Calculated properties

Stillinger-Weber (force field) gives ordered CdS0.75Se0.25 (Pmm2) (-0.8% biaxial strain in the (001) plane) a minimum optical phonon frequency ω_min at the Γ point (imaginary modes negative) of 86.28 cm⁻¹.